First-principles data

When CdLi₂Cl₄ [P4₁22] (temperature: 600, bands: hse06, carriers: electrons, doping: 19) is calculated with derived from strained cells' stresses (r2SCAN), the speed of longitudinal sound is 4.0 km/s.